Relaxed structures from a DFT study of Mn substituting for Al at the Σ5 (210)[001] symmetric tilt grain boundary in CsCl-type NiAl

They can include metastable forms and reference structures, such as a clean host or a free molecule. Learned potentials proposed many of the starting structures, and made any amorphous part.

A periodic cell (Al87MnNi88, net moment 4.7 μB), relaxed in r2SCAN with the first 24 atoms held:
176
Lattice="5.7275 6.4036 0 -5.7275 6.4036 0 0 0 28.8485" pbc="T T T"
Al -2.148 4.396 0.746
Al 0.716 4.396 0.746
Al 3.58 4.396 0.746
Al 0.716 10.8 0.746
Ni -3.58 6.177 1.605
Ni -0.716 6.177 1.605
Ni 2.148 6.177 1.605
Ni 5.012 6.177 1.605
Al 0.716 1.721 1.888
Al -2.148 8.125 1.888
Al 0.716 8.125 1.888
Al 3.58 8.125 1.888
Ni -2.148 4.043 27.233
Ni 0.716 4.044 27.233
Ni 3.58 4.043 27.233
Ni 0.716 10.447 27.233
Al -0.716 2.226 28.099
Al -3.58 8.63 28.099
Al -0.716 8.63 28.099
Al 2.148 8.63 28.099
Ni -5.012 6.721 28.502
Ni -2.148 6.721 28.502
Ni 0.716 6.721 28.502
Ni 3.58 6.721 28.502
Ni -0.716 3.613 2.637
Ni 2.148 3.613 2.638
Ni -0.715 10.016 2.638
Ni 2.148 10.016 2.637
Al -2.148 5.537 3.389
Al 0.716 5.537 3.389
Al 3.58 5.536 3.389
Al 0.716 11.94 3.389
Ni -0.717 1.112 3.923
Ni -3.58 7.515 3.924
Ni -0.716 7.515 3.924
Ni 2.148 7.516 3.923
Al -2.148 2.989 4.578
Al 0.715 2.988 4.578
Al -2.148 9.39 4.578
Al 0.716 9.391 4.578
Ni -3.581 4.885 5.266
Ni -0.715 4.885 5.267
Ni 2.147 4.883 5.265
Ni -0.716 11.287 5.265
Al -5.013 6.825 5.872
Al -2.149 6.825 5.874
Al 0.716 6.825 5.872
Al 3.579 6.825 5.872
Ni -0.718 2.327 6.485
Ni -3.582 8.73 6.487
Ni -0.715 8.73 6.487
Ni 2.148 8.731 6.485
Al -2.149 4.26 7.173
Al 0.716 4.258 7.174
Al 3.578 4.257 7.172
Al 0.714 10.662 7.174
Ni -3.585 6.195 7.814
Ni -0.714 6.195 7.814
Ni 2.148 6.193 7.81
Ni 5.008 6.193 7.81
Al 0.711 1.71 8.431
Al -2.15 8.114 8.43
Al 0.718 8.114 8.431
Al 3.578 8.115 8.43
Ni -0.718 3.646 9.09
Ni 2.15 3.641 9.091
Ni -0.723 10.045 9.09
Ni 2.145 10.049 9.089
Al -2.15 5.546 9.738
Al 0.722 5.545 9.742
Al 3.578 5.544 9.743
Al 0.706 11.948 9.741
Ni -0.728 1.059 10.367
Ni -3.582 7.464 10.357
Ni -0.719 7.464 10.357
Ni 2.155 7.463 10.367
Al -2.15 2.985 10.973
Al 0.714 2.987 10.966
Al -2.15 9.396 10.991
Al 0.713 9.391 10.966
Ni -3.586 4.867 11.682
Ni -0.715 4.866 11.682
Ni 2.158 4.87 11.699
Ni -0.73 11.274 11.699
Al -5.009 6.814 12.272
Al -2.15 6.812 12.291
Al 0.708 6.813 12.271
Al 3.577 6.8 12.321
Ni -0.718 2.332 12.81
Ni -3.595 8.718 12.794
Ni -0.704 8.718 12.794
Ni 2.143 8.736 12.81
Al -2.151 4.158 13.67
Al 0.736 4.156 13.67
Al 0.69 10.56 13.671
Mn 3.577 4.145 13.854
Ni -3.585 6.073 14.071
Ni -0.714 6.073 14.072
Ni 2.088 6.131 14.08
Ni 5.065 6.131 14.08
Al -0.717 2.02 15.178
Al -3.583 8.421 15.156
Al -0.72 8.421 15.156
Al 2.14 8.423 15.178
Ni -4.989 6.648 16.038
Ni -2.151 6.633 16.022
Ni 0.687 6.648 16.038
Ni 3.576 6.626 16.005
Al -3.58 4.683 16.308
Al -0.723 4.682 16.308
Al 2.128 4.697 16.297
Al -0.704 11.1 16.297
Ni -2.152 9.221 17.024
Ni -2.152 2.787 17.064
Ni 0.713 2.793 17.069
Ni 0.71 9.197 17.069
Al -0.72 0.864 17.804
Al -3.57 7.28 17.815
Al -0.732 7.28 17.815
Al 2.145 7.268 17.805
Ni -2.151 5.29 18.346
Ni 0.711 5.292 18.341
Ni 3.577 5.293 18.341
Ni 0.716 11.695 18.341
Al -0.719 3.414 19.002
Al 2.15 3.416 18.996
Al -0.724 9.82 18.996
Al 2.145 9.817 19.002
Ni 0.716 1.516 19.683
Ni -2.151 7.919 19.701
Ni 0.71 7.919 19.684
Ni 3.577 7.917 19.681
Al -3.582 5.977 20.294
Al -0.719 5.977 20.294
Al 2.145 5.977 20.291
Al 5.01 5.977 20.291
Ni -2.15 4.071 20.91
Ni 0.716 4.072 20.906
Ni 3.578 4.069 20.91
Ni 0.712 10.476 20.906
Al -0.718 2.136 21.592
Al -3.584 8.541 21.597
Al -0.716 8.541 21.597
Al 2.146 8.54 21.593
Ni -5.014 6.602 22.231
Ni -2.149 6.6 22.236
Ni 0.715 6.602 22.231
Ni 3.578 6.6 22.227
Al -3.583 4.68 22.855
Al -0.716 4.68 22.854
Al 2.147 4.681 22.855
Al -0.717 11.084 22.855
Ni -2.149 2.744 23.511
Ni 0.714 2.743 23.514
Ni -2.149 9.147 23.515
Ni 0.716 9.147 23.515
Al -0.718 0.838 24.159
Al -3.582 7.242 24.161
Al -0.715 7.243 24.161
Al 2.149 7.242 24.159
Ni -2.148 5.329 24.792
Ni 0.716 5.327 24.794
Ni 3.579 5.327 24.795
Ni 0.715 11.731 24.794
Al -0.717 3.397 25.393
Al 2.147 3.397 25.394
Al -0.716 9.801 25.394
Al 2.148 9.801 25.393
Ni 0.715 1.508 26.105
Ni -2.148 7.912 26.104
Ni 0.716 7.911 26.105
Ni 3.58 7.911 26.105
Al -3.58 5.968 26.727
Al -0.716 5.969 26.727
Al 2.148 5.969 26.727
Al 5.012 5.968 26.727

A periodic cell (Al87MnNi88, net moment 4.5 μB), relaxed in r2SCAN with the first 24 atoms held:
176
Lattice="5.7275 6.4036 0 -5.7275 6.4036 0 0 0 28.8485" pbc="T T T"
Al -2.148 4.396 0.746
Al 0.716 4.396 0.746
Al 3.58 4.396 0.746
Al 0.716 10.8 0.746
Ni -3.58 6.177 1.605
Ni -0.716 6.177 1.605
Ni 2.148 6.177 1.605
Ni 5.012 6.177 1.605
Al 0.716 1.721 1.888
Al -2.148 8.125 1.888
Al 0.716 8.125 1.888
Al 3.58 8.125 1.888
Ni -2.148 4.043 27.233
Ni 0.716 4.044 27.233
Ni 3.58 4.043 27.233
Ni 0.716 10.447 27.233
Al -0.716 2.226 28.099
Al -3.58 8.63 28.099
Al -0.716 8.63 28.099
Al 2.148 8.63 28.099
Ni -5.012 6.721 28.502
Ni -2.148 6.721 28.502
Ni 0.716 6.721 28.502
Ni 3.58 6.721 28.502
Ni -0.715 3.614 2.637
Ni 2.148 3.615 2.638
Ni -0.716 10.018 2.637
Ni 2.149 10.018 2.638
Al -2.147 5.541 3.389
Al 0.716 5.541 3.389
Al 3.58 5.541 3.389
Al 0.716 11.944 3.389
Ni -0.716 1.117 3.923
Ni -3.58 7.521 3.923
Ni -0.716 7.521 3.923
Ni 2.148 7.521 3.923
Al -2.148 2.994 4.579
Al 0.715 2.994 4.579
Al -2.148 9.398 4.578
Al 0.716 9.399 4.578
Ni -3.579 4.892 5.265
Ni -0.716 4.892 5.268
Ni 2.147 4.892 5.265
Ni -0.716 11.297 5.265
Al -5.011 6.835 5.872
Al -2.148 6.835 5.872
Al 0.715 6.835 5.872
Al 3.578 6.835 5.872
Ni -0.717 2.336 6.488
Ni -3.579 8.741 6.486
Ni -0.716 8.743 6.487
Ni 2.146 8.741 6.486
Al -2.149 4.27 7.175
Al 0.715 4.27 7.175
Al 3.578 4.272 7.172
Al 0.716 10.676 7.172
Ni -3.578 6.21 7.81
Ni -0.717 6.207 7.81
Ni 2.144 6.21 7.81
Ni 5.01 6.212 7.809
Al 0.717 1.728 8.433
Al -2.147 8.131 8.432
Al 0.712 8.131 8.432
Al 3.576 8.131 8.433
Ni -0.718 3.661 9.096
Ni 2.149 3.663 9.095
Ni -0.718 10.069 9.088
Ni 2.142 10.066 9.094
Al -2.151 5.565 9.741
Al 0.715 5.565 9.741
Al 3.577 5.57 9.736
Al 0.715 11.974 9.736
Ni -0.718 1.082 10.366
Ni -3.572 7.487 10.367
Ni -0.718 7.477 10.367
Ni 2.136 7.487 10.368
Al -2.154 3.009 10.974
Al 0.718 3.009 10.974
Al -2.142 9.413 10.975
Al 0.706 9.413 10.974
Ni -3.591 4.897 11.687
Ni -0.719 4.892 11.686
Ni 2.155 4.897 11.687
Ni -0.718 11.308 11.678
Al -5.003 6.85 12.287
Al -2.148 6.838 12.306
Al 0.711 6.837 12.306
Al 3.567 6.85 12.287
Ni -0.718 2.358 12.809
Ni -3.569 8.769 12.812
Ni -0.718 8.761 12.821
Ni 2.133 8.769 12.812
Al -2.153 4.176 13.677
Al 0.717 4.176 13.676
Al 3.592 4.186 13.695
Al 0.699 10.59 13.696
Ni 5.01 6.147 14.046
Ni -3.588 6.088 14.076
Ni -0.718 6.084 14.085
Ni 2.152 6.088 14.077
Al -0.72 2.017 15.174
Al -3.582 8.407 15.169
Al -0.72 8.398 15.192
Al 2.143 8.407 15.169
Ni -5.015 6.633 16.018
Ni -2.164 6.61 16.032
Ni 0.725 6.61 16.032
Ni 3.576 6.632 16.018
Mn -0.72 11.022 16.22
Al -3.609 4.664 16.315
Al -0.72 4.673 16.315
Al 2.169 4.664 16.316
Ni -2.149 2.78 17.068
Ni 0.708 2.78 17.067
Ni -2.188 9.137 17.089
Ni 0.748 9.137 17.089
Al -0.719 0.838 17.806
Al -3.595 7.243 17.82
Al -0.719 7.24 17.813
Al 2.156 7.243 17.82
Ni -2.161 5.267 18.346
Ni 0.723 5.267 18.347
Ni 3.586 5.271 18.345
Ni 0.703 11.674 18.344
Al -0.719 3.397 19.006
Al 2.144 3.394 19.013
Al -0.719 9.796 18.982
Al 2.145 9.797 19.013
Ni 0.705 1.495 19.693
Ni -2.153 7.894 19.689
Ni 0.715 7.894 19.689
Ni 3.585 7.898 19.693
Al -3.589 5.955 20.296
Al -0.718 5.955 20.294
Al 2.152 5.955 20.296
Al 5.009 5.956 20.299
Ni 3.583 4.049 20.915
Ni -2.151 4.054 20.914
Ni 0.714 4.054 20.915
Ni 0.707 10.452 20.915
Al -0.718 2.123 21.602
Al -3.583 8.524 21.597
Al -0.718 8.522 21.594
Al 2.147 8.524 21.597
Ni -5.014 6.588 22.236
Ni -2.152 6.588 22.229
Ni 0.716 6.587 22.229
Ni 3.579 6.588 22.237
Al -3.582 4.669 22.857
Al -0.718 4.67 22.858
Al 2.148 4.668 22.857
Al -0.717 11.072 22.86
Ni -2.15 2.734 23.518
Ni 0.716 2.734 23.517
Ni -2.148 9.137 23.513
Ni 0.714 9.137 23.513
Al -0.717 0.831 24.163
Al -3.58 7.234 24.162
Al -0.717 7.233 24.159
Al 2.146 7.234 24.162
Ni -2.149 5.32 24.795
Ni 0.716 5.321 24.795
Ni 3.579 5.322 24.796
Ni 0.715 11.725 24.796
Al -0.716 3.392 25.395
Al 2.148 3.392 25.395
Al -0.716 9.795 25.394
Al 2.146 9.795 25.395
Ni 0.716 1.505 26.106
Ni -2.148 7.907 26.104
Ni 0.715 7.907 26.104
Ni 3.579 7.908 26.106
Al -3.58 5.966 26.728
Al -0.716 5.967 26.727
Al 2.147 5.967 26.728
Al 5.012 5.966 26.728

A periodic cell (Al87MnNi88, net moment 4.3 μB), relaxed in r2SCAN with the first 24 atoms held:
176
Lattice="5.7275 6.4036 0 -5.7275 6.4036 0 0 0 28.8485" pbc="T T T"
Al -2.148 4.396 0.746
Al 0.716 4.396 0.746
Al 3.58 4.396 0.746
Al 0.716 10.8 0.746
Ni -3.58 6.177 1.605
Ni -0.716 6.177 1.605
Ni 2.148 6.177 1.605
Ni 5.012 6.177 1.605
Al 0.716 1.721 1.888
Al -2.148 8.125 1.888
Al 0.716 8.125 1.888
Al 3.58 8.125 1.888
Ni -2.148 4.043 27.233
Ni 0.716 4.044 27.233
Ni 3.58 4.043 27.233
Ni 0.716 10.447 27.233
Al -0.716 2.226 28.099
Al -3.58 8.63 28.099
Al -0.716 8.63 28.099
Al 2.148 8.63 28.099
Ni -5.012 6.721 28.502
Ni -2.148 6.721 28.502
Ni 0.716 6.721 28.502
Ni 3.58 6.721 28.502
Ni -0.716 3.614 2.637
Ni 2.148 3.614 2.638
Ni -0.716 10.017 2.637
Ni 2.148 10.017 2.637
Al -2.148 5.539 3.388
Al 0.716 5.538 3.388
Al 3.58 5.538 3.388
Al 0.716 11.942 3.388
Ni -0.716 1.115 3.923
Ni -3.58 7.518 3.923
Ni -0.716 7.518 3.922
Ni 2.147 7.518 3.923
Al -2.148 2.991 4.578
Al 0.716 2.991 4.578
Al -2.148 9.395 4.578
Al 0.715 9.395 4.578
Ni -3.58 4.888 5.263
Ni -0.716 4.888 5.264
Ni 2.147 4.888 5.264
Ni -0.716 11.292 5.264
Al -5.012 6.83 5.87
Al -2.148 6.83 5.871
Al 0.715 6.83 5.871
Al 3.579 6.83 5.87
Ni -0.717 2.332 6.485
Ni -3.58 8.735 6.486
Ni -0.717 8.735 6.486
Ni 2.146 8.735 6.486
Al -2.15 4.265 7.171
Al 0.715 4.265 7.171
Al 3.578 4.265 7.171
Al 0.715 10.668 7.171
Ni -3.581 6.203 7.807
Ni -0.718 6.202 7.809
Ni 2.146 6.203 7.807
Ni 5.01 6.203 7.807
Al 0.715 1.719 8.43
Al -2.149 8.122 8.432
Al 0.713 8.122 8.432
Al 3.577 8.123 8.43
Ni -0.718 3.654 9.086
Ni 2.146 3.655 9.09
Ni -0.718 10.058 9.089
Ni 2.144 10.058 9.09
Al -2.151 5.559 9.736
Al 0.714 5.559 9.736
Al 3.578 5.559 9.734
Al 0.713 11.963 9.734
Ni -0.719 1.072 10.365
Ni -3.583 7.473 10.369
Ni -0.719 7.468 10.372
Ni 2.146 7.473 10.369
Al -2.149 3 10.967
Al 0.712 3 10.967
Al -2.149 9.399 10.969
Al 0.711 9.399 10.969
Ni -3.587 4.886 11.678
Ni -0.719 4.889 11.681
Ni 2.149 4.886 11.678
Ni -0.719 11.289 11.676
Al -5.019 6.83 12.297
Al -2.154 6.827 12.304
Al 0.716 6.828 12.305
Al 3.582 6.83 12.297
Ni -0.719 2.354 12.808
Ni -0.719 8.745 12.809
Ni -3.586 8.754 12.804
Ni 2.148 8.754 12.803
Al -2.152 4.171 13.674
Al 0.714 4.172 13.674
Al 3.581 4.159 13.67
Al 0.709 10.562 13.67
Ni -3.597 6.072 14.069
Ni -0.719 6.08 14.082
Ni 2.161 6.072 14.069
Ni 5.009 6.074 14.078
Al -0.719 2 15.17
Al -3.592 8.402 15.161
Al -0.719 8.394 15.178
Al 2.153 8.402 15.16
Ni -5.014 6.625 16.033
Ni -2.176 6.61 16.012
Ni 0.738 6.61 16.012
Ni 3.575 6.625 16.033
Al -3.589 4.667 16.303
Al -0.719 4.682 16.326
Al 2.15 4.667 16.304
Al -0.719 11.081 16.308
Ni -2.161 9.194 17.044
Ni 0.723 9.194 17.042
Ni -2.152 2.776 17.062
Ni 0.713 2.775 17.062
Al -0.719 0.852 17.814
Al -3.569 7.257 17.818
Mn -0.719 7.255 17.805
Al 2.131 7.257 17.817
Ni -2.165 5.259 18.342
Ni 0.726 5.26 18.341
Ni 3.581 5.273 18.346
Ni 0.709 11.676 18.346
Al -0.719 3.398 19.003
Al 2.146 3.397 19.004
Al -0.719 9.78 18.991
Al 2.143 9.8 19.004
Ni 0.709 1.498 19.691
Ni -2.172 7.91 19.716
Ni 0.735 7.909 19.716
Ni 3.581 7.902 19.691
Al -3.586 5.959 20.297
Al -0.718 5.974 20.272
Al 2.15 5.96 20.297
Al 5.009 5.958 20.295
Ni -2.146 4.062 20.912
Ni 0.71 4.062 20.912
Ni 3.58 4.054 20.91
Ni 0.711 10.458 20.911
Al -0.718 2.126 21.599
Al -3.588 8.532 21.604
Al -0.718 8.529 21.601
Al 2.153 8.531 21.604
Ni -5.016 6.589 22.236
Ni -2.15 6.592 22.229
Ni 0.715 6.593 22.23
Ni 3.581 6.589 22.236
Al -3.581 4.672 22.857
Al -0.717 4.676 22.855
Al 2.147 4.672 22.857
Al -0.717 11.074 22.858
Ni -2.148 2.738 23.515
Ni 0.714 2.738 23.515
Ni -2.149 9.14 23.52
Ni 0.715 9.141 23.52
Al -0.717 0.833 24.164
Al -3.582 7.236 24.161
Al -0.717 7.236 24.161
Al 2.148 7.237 24.162
Ni -2.149 5.324 24.792
Ni 0.716 5.324 24.792
Ni 3.58 5.323 24.796
Ni 0.715 11.726 24.796
Al -0.716 3.395 25.395
Al 2.146 3.394 25.395
Al -0.716 9.797 25.396
Al 2.149 9.797 25.395
Ni 0.716 1.506 26.106
Ni -2.148 7.909 26.105
Ni 0.716 7.909 26.105
Ni 3.579 7.909 26.106
Al -3.579 5.967 26.727
Al -0.716 5.967 26.726
Al 2.147 5.967 26.727
Al 5.012 5.967 26.728

A periodic cell (Al87MnNi88, net moment 4.5 μB), relaxed in r2SCAN with the first 24 atoms held:
176
Lattice="5.7275 6.4036 0 -5.7275 6.4036 0 0 0 28.8485" pbc="T T T"
Al -2.148 4.396 0.746
Al 0.716 4.396 0.746
Al 3.58 4.396 0.746
Al 0.716 10.8 0.746
Ni -3.58 6.177 1.605
Ni -0.716 6.177 1.605
Ni 2.148 6.177 1.605
Ni 5.012 6.177 1.605
Al 0.716 1.721 1.888
Al -2.148 8.125 1.888
Al 0.716 8.125 1.888
Al 3.58 8.125 1.888
Ni -2.148 4.043 27.233
Ni 0.716 4.044 27.233
Ni 3.58 4.043 27.233
Ni 0.716 10.447 27.233
Al -0.716 2.226 28.099
Al -3.58 8.63 28.099
Al -0.716 8.63 28.099
Al 2.148 8.63 28.099
Ni -5.012 6.721 28.502
Ni -2.148 6.721 28.502
Ni 0.716 6.721 28.502
Ni 3.58 6.721 28.502
Ni -0.716 3.613 2.635
Ni 2.147 3.614 2.636
Ni -0.716 10.017 2.638
Ni 2.149 10.017 2.636
Al -2.147 5.539 3.387
Al 0.715 5.539 3.387
Al 3.579 5.538 3.387
Al 0.717 11.941 3.387
Ni -0.716 1.113 3.921
Ni -3.581 7.518 3.922
Ni -0.716 7.519 3.922
Ni 2.149 7.518 3.922
Al -2.146 2.99 4.577
Al 0.713 2.99 4.577
Al -2.15 9.394 4.576
Al 0.718 9.394 4.576
Ni -3.577 4.887 5.261
Ni -0.716 4.89 5.265
Ni 2.144 4.887 5.261
Ni -0.716 11.29 5.26
Al -5.013 6.827 5.87
Al -2.149 6.831 5.868
Al 0.715 6.83 5.868
Al 3.579 6.827 5.87
Ni -0.717 2.326 6.488
Ni -3.585 8.733 6.483
Ni -0.717 8.738 6.481
Ni 2.152 8.733 6.483
Al -2.144 4.262 7.169
Al 0.709 4.262 7.169
Al 3.575 4.264 7.165
Al 0.718 10.668 7.165
Ni -3.578 6.199 7.805
Ni -0.718 6.205 7.807
Ni 2.142 6.199 7.805
Ni 5.01 6.196 7.806
Al 0.714 1.711 8.434
Al -2.153 8.122 8.422
Al 0.717 8.122 8.422
Al 3.578 8.115 8.434
Ni -0.719 3.641 9.097
Ni 2.135 3.653 9.076
Ni -0.719 10.062 9.074
Ni 2.156 10.056 9.077
Al -2.147 5.55 9.735
Al 0.709 5.551 9.735
Al 3.573 5.559 9.732
Al 0.718 11.962 9.732
Ni -0.72 7.473 10.341
Ni -0.719 1.062 10.378
Ni -3.571 7.464 10.371
Ni 2.133 7.463 10.371
Al -2.161 9.411 10.938
Al 0.723 9.411 10.938
Al -2.161 2.983 10.978
Al 0.723 2.983 10.978
Ni -3.58 4.884 11.682
Ni -0.719 4.86 11.674
Ni 2.142 4.885 11.682
Ni -0.719 11.302 11.668
Al -5.001 6.828 12.307
Al -2.127 6.818 12.3
Al 0.688 6.818 12.3
Al 3.563 6.828 12.307
Ni -0.72 8.782 12.714
Ni -0.718 2.334 12.811
Ni -3.535 8.744 12.817
Ni 2.097 8.743 12.817
Al -2.158 4.142 13.666
Al 0.721 4.142 13.666
Al 3.581 4.184 13.678
Al 0.709 10.586 13.677
Ni -0.719 6.021 14.089
Ni -3.555 6.082 14.082
Ni 2.117 6.082 14.082
Ni 5.01 6.096 14.076
Mn -0.718 8.481 15.101
Al -0.719 1.995 15.174
Al -3.56 8.407 15.18
Al 2.122 8.407 15.18
Ni -5.009 6.62 16.027
Ni -2.131 6.622 16.026
Ni 0.693 6.623 16.026
Ni 3.57 6.62 16.027
Al -3.576 4.679 16.319
Al -0.719 4.663 16.32
Al 2.138 4.679 16.318
Al -0.719 11.065 16.303
Ni -2.158 2.777 17.063
Ni 0.718 2.776 17.064
Ni -2.168 9.194 17.103
Ni 0.73 9.194 17.104
Al -0.719 0.852 17.809
Al -3.578 7.255 17.814
Al -0.719 7.28 17.805
Al 2.14 7.255 17.814
Ni -2.142 5.28 18.352
Ni 0.706 5.279 18.352
Ni 3.575 5.284 18.351
Ni 0.715 11.687 18.351
Al -0.719 3.399 19.006
Al 2.139 3.406 19.014
Al -0.719 9.814 19.016
Al 2.152 9.81 19.014
Ni 0.712 1.499 19.688
Ni -2.15 7.912 19.694
Ni 0.714 7.912 19.694
Ni 3.578 7.902 19.688
Al -3.579 5.968 20.299
Al -0.718 5.971 20.296
Al 2.143 5.967 20.299
Al 5.01 5.966 20.3
Ni -2.145 4.063 20.917
Ni 0.71 4.063 20.917
Ni 3.575 4.065 20.919
Ni 0.717 10.468 20.919
Al -0.718 2.127 21.598
Al -3.584 8.533 21.599
Al -0.717 8.535 21.601
Al 2.149 8.533 21.599
Ni -5.013 6.593 22.235
Ni -2.149 6.599 22.234
Ni 0.714 6.599 22.234
Ni 3.578 6.593 22.235
Al -3.579 4.676 22.86
Al -0.717 4.678 22.86
Al 2.145 4.676 22.86
Al -0.717 11.079 22.861
Ni -2.147 2.74 23.516
Ni 0.714 2.739 23.516
Ni -2.15 9.143 23.517
Ni 0.717 9.143 23.517
Al -0.716 0.835 24.163
Al -3.581 7.239 24.163
Al -0.716 7.24 24.163
Al 2.148 7.239 24.163
Ni -2.148 5.326 24.797
Ni 0.715 5.326 24.797
Ni 3.579 5.324 24.797
Ni 0.716 11.728 24.797
Al -0.716 3.395 25.395
Al 2.147 3.395 25.395
Al -0.716 9.798 25.395
Al 2.148 9.799 25.395
Ni 0.716 1.506 26.106
Ni -2.148 7.91 26.106
Ni 0.716 7.91 26.106
Ni 3.58 7.91 26.106
Al -3.58 5.968 26.728
Al -0.716 5.968 26.729
Al 2.148 5.968 26.728
Al 5.012 5.968 26.728

A periodic cell (Al87MnNi88, net moment 4.7 μB), relaxed in r2SCAN with the first 24 atoms held:
176
Lattice="5.7275 6.4036 0 -5.7275 6.4036 0 0 0 28.8485" pbc="T T T"
Al -2.148 4.396 0.746
Al 0.716 4.396 0.746
Al 3.58 4.396 0.746
Al 0.716 10.8 0.746
Ni -3.58 6.177 1.605
Ni -0.716 6.177 1.605
Ni 2.148 6.177 1.605
Ni 5.012 6.177 1.605
Al 0.716 1.721 1.888
Al -2.148 8.125 1.888
Al 0.716 8.125 1.888
Al 3.58 8.125 1.888
Ni -2.148 4.043 27.233
Ni 0.716 4.044 27.233
Ni 3.58 4.043 27.233
Ni 0.716 10.447 27.233
Al -0.716 2.226 28.099
Al -3.58 8.63 28.099
Al -0.716 8.63 28.099
Al 2.148 8.63 28.099
Ni -5.012 6.721 28.502
Ni -2.148 6.721 28.502
Ni 0.716 6.721 28.502
Ni 3.58 6.721 28.502
Ni -0.715 3.613 2.636
Ni 2.148 3.613 2.638
Ni -0.716 10.017 2.638
Ni 2.148 10.017 2.636
Al -2.148 5.539 3.388
Al 0.715 5.537 3.387
Al 3.58 5.537 3.386
Al 0.717 11.941 3.387
Ni -0.717 1.113 3.922
Ni -3.58 7.518 3.924
Ni -0.716 7.518 3.924
Ni 2.147 7.516 3.922
Al -2.148 2.99 4.575
Al 0.715 2.989 4.577
Al -2.148 9.392 4.578
Al 0.716 9.393 4.577
Ni -3.578 4.888 5.263
Ni -0.718 4.888 5.263
Ni 2.146 4.886 5.259
Ni -0.716 11.29 5.259
Al -5.011 6.827 5.87
Al -2.149 6.83 5.872
Al 0.714 6.827 5.87
Al 3.579 6.825 5.868
Ni -0.72 2.325 6.482
Ni -3.581 8.734 6.491
Ni -0.716 8.734 6.491
Ni 2.15 8.728 6.482
Al -2.149 4.26 7.169
Al 0.707 4.263 7.163
Al 3.578 4.261 7.163
Al 0.723 10.666 7.163
Ni -3.579 6.201 7.808
Ni -0.72 6.201 7.808
Ni 2.149 6.194 7.805
Ni 5.007 6.194 7.804
Al 0.708 1.71 8.429
Al -2.15 8.123 8.449
Al 0.72 8.113 8.429
Al 3.578 8.112 8.432
Ni -0.721 3.645 9.087
Ni 2.125 3.652 9.057
Ni 2.149 10.048 9.087
Ni -0.697 10.056 9.057
Al -2.15 5.55 9.735
Al 0.716 5.549 9.732
Al 3.577 5.534 9.743
Al 0.711 11.953 9.732
Ni -0.723 1.062 10.371
Ni -3.602 7.445 10.364
Ni -0.699 7.445 10.365
Ni 2.149 7.466 10.37
Al -2.151 2.996 10.969
Al 0.727 2.994 10.966
Mn -2.15 9.396 10.967
Al 0.7 9.398 10.966
Ni -3.583 4.887 11.68
Ni -0.718 4.887 11.681
Ni 2.13 4.898 11.69
Ni -0.704 11.302 11.69
Al -5.02 6.827 12.309
Al -2.15 6.844 12.292
Al 0.719 6.827 12.308
Al 3.577 6.83 12.307
Ni -0.722 2.355 12.809
Ni -3.607 8.744 12.831
Ni -0.694 8.744 12.831
Ni 2.147 8.758 12.809
Al -2.151 4.172 13.673
Al 0.709 4.17 13.683
Al 3.577 4.16 13.651
Al 0.718 10.575 13.683
Ni -3.577 6.085 14.079
Ni -0.723 6.085 14.079
Ni 2.149 6.075 14.086
Ni 5.005 6.075 14.086
Al -0.72 1.999 15.173
Al -3.586 8.404 15.185
Al -0.718 8.404 15.185
Al 2.143 8.403 15.173
Ni -5.017 6.619 16.034
Ni -2.151 6.62 16.033
Ni 0.715 6.618 16.034
Ni 3.576 6.622 16.035
Al -3.583 4.672 16.316
Al -0.72 4.672 16.316
Al 2.146 4.671 16.316
Al -0.722 11.074 16.316
Ni -2.153 2.779 17.067
Ni 0.708 2.78 17.07
Ni -2.152 9.184 17.072
Ni 0.715 9.184 17.07
Al -0.72 0.854 17.818
Al -3.584 7.257 17.817
Al -0.718 7.257 17.817
Al 2.145 7.257 17.818
Ni -2.151 5.278 18.35
Ni 0.714 5.277 18.351
Ni 3.577 5.277 18.352
Ni 0.712 11.681 18.351
Al -0.72 3.403 19.008
Al 2.144 3.402 19.008
Al -0.718 9.806 19.009
Al 2.146 9.806 19.008
Ni 0.712 1.505 19.692
Ni -2.151 7.908 19.692
Ni 0.714 7.908 19.692
Ni 3.577 7.908 19.694
Al -3.582 5.966 20.299
Al -0.718 5.966 20.299
Al 2.146 5.966 20.3
Al 5.009 5.966 20.3
Ni -2.15 4.062 20.915
Ni 0.714 4.062 20.915
Ni 3.578 4.061 20.915
Ni 0.714 10.465 20.915
Al -0.718 2.128 21.6
Al -3.582 8.532 21.6
Al -0.718 8.532 21.6
Al 2.146 8.532 21.6
Ni -5.013 6.593 22.236
Ni -2.149 6.594 22.235
Ni 0.714 6.594 22.236
Ni 3.578 6.594 22.236
Al -3.581 4.674 22.86
Al -0.717 4.674 22.86
Al 2.147 4.674 22.86
Al -0.717 11.077 22.86
Ni -2.149 2.738 23.517
Ni 0.715 2.738 23.517
Ni -2.149 9.141 23.517
Ni 0.715 9.141 23.518
Al -0.717 0.834 24.163
Al -3.58 7.237 24.163
Al -0.717 7.237 24.163
Al 2.147 7.237 24.163
Ni -2.148 5.324 24.797
Ni 0.715 5.324 24.797
Ni 3.579 5.324 24.797
Ni 0.715 11.727 24.797
Al -0.716 3.394 25.396
Al 2.147 3.394 25.396
Al -0.716 9.798 25.396
Al 2.148 9.798 25.396
Ni 0.716 1.506 26.106
Ni -2.148 7.909 26.106
Ni 0.716 7.909 26.106
Ni 3.58 7.909 26.106
Al -3.58 5.967 26.728
Al -0.716 5.968 26.729
Al 2.148 5.968 26.729
Al 5.012 5.967 26.729
